First-principles data

We ran r2SCAN+rVV10 on tetragonal LaI₂ (lanthanum diiodide) [I4/mmm, tetragonal] (remark: metallic, and in good metals electrons carry most of the heat) and found that its bulk over shear modulus is 1.46, its longitudinal sound speed is 2.87 km/s, its transverse sound speed is 1.72 km/s, its mean sound speed is 1.90 km/s, its Debye temperature is 171 K and its minimum lattice thermal conductivity is 0.32 W/(m K).

When orthorhombic Ge1 Se4 Sr3 [Pmn2₁, orthorhombic] is calculated with r2SCAN+rVV10, the bulk over shear modulus is 1.88, the longitudinal sound speed is 3.93 km/s, the transverse sound speed is 2.19 km/s, the mean sound speed is 2.44 km/s, the Debye temperature is 235 K and the minimum lattice thermal conductivity is 0.49 W/(m K).

When cubic Ni4 Pt1 Ti1 [F-43m, cubic] is calculated with DFT-r2SCAN (remark: metallic, and in good metals electrons carry most of the heat), the bulk over shear modulus is 2.08, the longitudinal sound speed is 5.80 km/s, the transverse sound speed is 3.14 km/s, the mean sound speed is 3.50 km/s, the Debye temperature is 456 K and the minimum lattice thermal conductivity is 1.3 W/(m K).

We ran DFT-r2SCAN on rhombohedral Gd1 O2 Sc1 [R-3m, rhombohedral] and found that its bulk over shear modulus is 2.11, its longitudinal sound speed is 5.91 km/s, its transverse sound speed is 3.18 km/s, its mean sound speed is 3.55 km/s, its Debye temperature is 408 K and its minimum lattice thermal conductivity is 1.0 W/(m K).

We ran DFT-r2SCAN on SrCuAu4Ga2 [R-3m] (remark: metallic, and in good metals electrons carry most of the heat) and found that its bulk over shear modulus is 3.79, its longitudinal sound speed is 3.07 km/s, its transverse sound speed is 1.36 km/s, its mean sound speed is 1.53 km/s, its Debye temperature is 169 K and its minimum lattice thermal conductivity is 0.44 W/(m K).

When ScZrNiRu [Pmmm] is calculated with DFT-r2SCAN (remark: metallic, and in good metals electrons carry most of the heat), the bulk over shear modulus is 2.54, the longitudinal sound speed is 5.58 km/s, the transverse sound speed is 2.84 km/s, the mean sound speed is 3.18 km/s, the Debye temperature is 372 K and the minimum lattice thermal conductivity is 0.97 W/(m K).

When Zr2ON2 [P1] is calculated with DFT-r2SCAN, the bulk over shear modulus is 2.14, the longitudinal sound speed is 7.75 km/s, the transverse sound speed is 4.16 km/s, the mean sound speed is 4.64 km/s, the Debye temperature is 587 K and the minimum lattice thermal conductivity is 1.6 W/(m K).

When trigonal Ni1 O6 Sb1 V1 [P-31c, trigonal] is calculated with r2SCAN+U, the bulk over shear modulus is 2.12, the longitudinal sound speed is 6.66 km/s, the transverse sound speed is 3.58 km/s, the mean sound speed is 4.00 km/s, the Debye temperature is 541 K and the minimum lattice thermal conductivity is 1.6 W/(m K).